According to r²SCAN, the Σ9 (111)/(-1-15)[1-10] asymmetric tilt grain boundary in bcc W (remark: not checked against measurements) has a W$_{sep}$ referenced to bulk-cut surfaces after relaxation of 5.05 J/m2 and a work of cohesion of the perfect crystal across the grain-boundary planes of 7.95 J/m2.